According to SevenNet-l3i5 (machine-learned potential), YScInGaN₄ (P2/m) (remark: doubtful: the cell and its end members may not have kept one structure) has an energy of mixing ΔE_mix (reference states: YScIn₂N₄ and YScGa₂N₄, both in space group P2/m) of 40.43 meV atom⁻¹.